First-principles data

We ran r2SCAN+rVV10 on a freestanding (001)-oriented Hf0.5Zr0.5O2 thin film 6 cation layers thick, cut from the ferroelectric orthorhombic Pca2_1 phase (polar axis c, Hf and Zr in alternate planes, with 1 × (F⁻ added on the positive face and H⁺ added on the negative face) per 26 Å² cell) (remark: not checked against measurements) and found that its surface formation energy (mean of both faces, relative to the crystal and free HF at 0 K) is 1.39 J/m^2, its energy measured from the monoclinic (P21/c) bulk and a reservoir of free HF at 0 K is 420.6 meV per cation and its energy of the parent bulk crystal relative to the bulk monoclinic (P21/c) phase is 39.3 meV per cation.

We ran ωB97X-D3(BJ) on gaseous P(NMe2)2⁻ (singlet, anion of: bis(dimethylamido)phosphorus) and found that its zero point energy (ZPE) is 4.452 eV.

When W impurity in Rh in Fm-3m is calculated with RPBE on r2SCAN geometries (remark: the same calculation in r2SCAN missed its lab check on differences between solutes), the equilibrium activation energy for diffusion by the vacancy mechanism, relative to its most stable site is 3.89 eV.

We ran TASK on r2SCAN+rVV10 geometries on a tetragonal P4mm PbZr0.5Ti0.5O3(001) ferroelectric capacitor with Ag(001) electrodes under short-circuit boundary conditions (17 cation planes thick, ending in (Zr,Ti)O2, ordered alloy, fcc Ag strained to fit the film, abrupt single-domain model) (remark: not checked against measurements; sensitive to the k-mesh; a band edge is near the Fermi level in r2SCAN+rVV10, so carriers may spill into the film) and found that its electric field across the film thickness (negative when opposing the polarisation) is -5.3 MV/cm.

When the reaction Mo(cht)(CO)3 → Mo(cht)(CO)2* + CO (Mo(cht)(CO)3 = tricarbonyl(cycloheptatriene)molybdenum) on amorphous MoO3 with 4.1 OH/nm² (model of the native oxide on Mo) (1.46 nm² cell) is calculated with r2SCAN+rVV10 (remark: this method missed its lab check on barriers; from a constrained structure, not a true saddle; one patch of a glass that a learned potential made), the ΔE_TS (vs. separated reactants) is -0.72 eV.

When a pair of neutral Nb and Hf atoms in vacuum (lowest electronic state found, relative to the separate atoms) is calculated with scalar-relativistic r2SCAN (remark: not checked against measurements), the pair interaction energy at an interatomic distance of 0.8 Å is 586.6 eV, the pair interaction energy at an interatomic distance of 0.9 Å is 351.3 eV and the pair interaction energy at an interatomic distance of 1 Å is 211.8 eV.

When SnO2 (P42/mnm) doped on the Sn site at an atomic ratio Zr/(Zr + Sn) = 3.12% (8.6×10²⁰ cm⁻³) (periodic array of neutral dopants, at the undoped r2SCAN lattice, no spin-orbit coupling) is calculated with DFT (r2SCAN) (remark: the same calculation in HSE06 missed its lab check), the computed change in the gap between the host-like VBM and CBM on doping is 0.140 eV.

We ran r2SCAN on HSE06 geometries on a Ge substitutional on Si in β-Si3N4 in P63/m (charge -1, spin 1/2, about Cs symmetry, nucleus: Ge with 4 N at 1.88 to 1.92 Å, part of the defect and with the most spin) (remark: this charge is never the stable one) and found that its e²qQ/h of ⁷³Ge is -23.2 MHz and its N↑ − N↓ in the atom's Voronoi cell is 0.342 electrons.

When O at the asymmetric 82° grain boundary (-1 3 -2)/(-1 0 1) in C54 TiSi2 (lowest arrangement found, 4.97 solute atoms per nm², with a the shortest axis and c the longest) is calculated with DFT-PBEsol (remark: not checked against measurements; the solute changed the boundary's structure; a lower structure may exist), the average ΔE_seg per solute relative to the lowest-energy bulk site in TiSi2 (negative values favor segregation) is -1.81 eV.

When the reaction Mg* + CO(g) → Mg(CO)* at a top Mg atom (originally bonded to 5 Cl) on (10-14) MgCl2 (1.56 nm² cell) is calculated with HSE06-D3(BJ)//r2SCAN+rVV10 (remark: not checked against measurements), the reaction energy of ligand uptake is -0.42 eV.

When OH⁻ formation from TiF(OH)3 by gas-phase DEA with loss of neutral TiF(OH)2 is calculated with PBE0-D3(BJ)//ωB97X-D3(BJ) (remark: not checked against measurements), the thermochemical threshold at 0 K is 2.83 eV.

We ran RPBE//r2SCAN+rVV10 on the reaction O-H* + GaEt3 → O-GaEt2* + C2H6 (first ligand exchange) on hydroxylated monoclinic HfO2(-111) with 2.3 terminal and 2.3 bridging OH/nm² (1.31 nm² cell) (remark: not checked against measurements; other bonds change too) and found that its energy of reaction between isolated reactants and isolated products is -1.33 eV and its reaction energy from separated reactants to adsorbed products, before desorption is -0.29 eV.

We ran transition-state theory with Eckart tunneling on PBE0-D3(BJ)//ωB97X-D3(BJ) on the gas-phase abstraction MoH2Cp2 + NH2 → MoHCp2 + NH3 (remark: not checked against measurements; overstated, as the saddle lies below the reactants) and found that its log10 of the high-pressure-limit rate constant (cm³ molecule⁻¹ s⁻¹) at 100 °C is -10.9, its log10 of the high-pressure-limit rate constant (cm³ molecule⁻¹ s⁻¹) at 200 °C is -11.2, its log10 of the high-pressure-limit rate constant (cm³ molecule⁻¹ s⁻¹) at 300 °C is -11.4 and its log10 of the high-pressure-limit rate constant (cm³ molecule⁻¹ s⁻¹) at 400 °C is -11.5.

When the gas-phase dissociative electron attachment e⁻ + ZnMe2(NH3) → ZnMe(NH3) + CH3⁻ is calculated with B2GP-PLYP-D3(BJ)//ωB97X-D3(BJ) (remark: not checked against measurements), the thermochemical threshold at 0 K is 3.16 eV.

We ran r2SCAN+rVV10 on the reaction MoCl5 → MoCl4* + Cl* (dissociative adsorption) on Ru(0001) clean surface (1.01 nm² cell) (remark: other bonds change too) and found that its ZPE correction to the reaction energy, separated reactants → product is 0.02 eV.

We ran r2SCAN with HSE06 band edges on a Fe substitutional on Mg in MgO in Fm-3m (remark: this method missed its lab check on levels) and found that its E_ZPL (electron capture, initial charge +1) is 3.29 eV, its reorganization energy for electron capture by the q = +1 defect is 1.13 eV, its average phonon energy for electron capture in charge state +1 is 77 meV, its HR factor S, lower limit (e⁻ capture, charge state +1) is 14.8, its classical electron capture barrier for charge state +1 is 1.04 eV and its spectral width of the emission at T = 300 K (e⁻ capture, initial q = +1) is 0.73 eV.

When the recoil ejection of F from the surface of clean Si(100)-p(2×2) buckled-dimer surface after addition of 13.5 F atoms per nm² (kick along the outward normal to the F atom, which has 1 F-Si bond to the surface and is outermost, 1.18 nm² cell at 0 K, one trajectory after a recoil of 7.563 eV) is calculated with r2SCAN molecular dynamics, the max. F restoring force is 3.80 eV/Å, the displacement of F along the outward surface normal at the maximum restoring force is 0.54 Å, the emission angle with respect to the normal at the moment the fluorine escapes the surface is 35 deg, the E_kin,∥(F) on clearing the surface is 0.34 eV, the E_k(slab) when the F gets clear of the surface is 0.45 eV and the maximum atomic displacement in the slab as the F atom clears the surface is 0.58 Å.

When NF3 adsorbed on bare Mo(110) (coverage 0.89 per nm², intact) is calculated with r2SCAN+rVV10 (remark: at best metastable, as a reacted form is lower in r2SCAN+rVV10), the shortest N-Mo bond length between adsorbate and surface is 2.29 Å and the maximum adsorption-induced F–N bond length change is 0.026 Å.

We ran PBE0-D3(BJ)//ωB97X-D3(BJ) on gaseous MoF⁻ (quintet, anion of: molybdenum monofluoride) (remark: a ground state's spin is unsure) and found that its relative electronic energy of the septet state (quintet = 0) is -0.01 eV.

When an Au substitutional on Ga in ZnInGaO4 in R3m (ordered model, neutral, 1e20 defects/cm³, averaged over directions) is calculated with HSE06 (partly with r2SCAN force constants) + T-matrix and Boltzmann transport (remark: the same calculation in r2SCAN missed its lab check; the real, disordered material conducts heat much less well), the κ_L (300 K, defect mass perturbation only) is 21.2 W/(m K) and the lattice thermal conductivity at 300 K with defect scattering from force-constant changes only is 21.6 W/(m K).

We ran HSE06 (relaxed in HSE06) on oxygen interstitial (O_i) in amorphous In-Ga oxide with In:Ga = 3:1 (at a site where it rests at charge 0 as a peroxide ion, with O bonded to Ga at 2.03 Å, Ga at 2.03 Å, In at 2.22 Å, and O bonded to In at 2.25 Å, In at 2.29 Å, Fermi level at the conduction band minimum, against ½O2) (remark: a learned potential made the glass; not checked against measurements, and a related check on crystals missed; one site in one model) and found that its E_f (q = 0) is 0.94 eV, its E_f (q = -1) is 0.69 eV and its E_f (q = -2) is -0.71 eV.

We ran transition-state theory on rev-vdW-DF2//r2SCAN+rVV10 on the reaction O-H* + MoO2Cl2 → O-MoO2Cl* + HCl at a full inhibitor layer of butylamine (bound by BuNH2 + OH* → C4H10N* + H2O; 3.6 per nm²), less one molecule per cell, on amorphous Al2O3 with 7.2 OH/nm² (1.11 nm² cell, gas at 10 Pa) (remark: not checked against measurements; one patch of a glass that a learned potential made; the separated products may be too high; the slab has a lower form; with estimated vibrations) and found that its E_a,des of the gaseous product at 400 °C (Arrhenius) is 0.57 eV and its log10 k_des (k_des in s⁻¹) for the gaseous product at 400 °C is 11.4.

When the reaction Hf(OtBu)4 → Hf(OtBu)3* + OtBu* (Hf(OtBu)4 = tetrakis(tert-butoxo)hafnium) at a full inhibitor layer of butanal (bound by butanal → C4H7O* + ½ H2; 4.0 per nm²), less one molecule per cell, on clean W(110) surface (1.48 nm² cell, gas at 10 Pa) is calculated with transition-state theory on r2SCAN+rVV10 (remark: not checked against measurements; from a constrained structure, not a true saddle; with estimated vibrations), the log10(r_net / s⁻¹) per site at 150 °C, competing reactions neglected is -26.2, the log10(r_net / s⁻¹) per site at 250 °C, competing reactions neglected is -22.6 and the log10(r_net / s⁻¹) per site at 350 °C, competing reactions neglected is -20.6.

We ran optB88-vdW//rev-vdW-DF2 on COOH* → CO* + OH* on Co/Si-terminated CoSi(100) (remark: the same calculation in rev-vdW-DF2 missed its lab check; the saddle is mainly another motion than the bond's breaking) and found that its E_TS − E_IS, with the adsorbed reactant as initial state is 0.59 eV.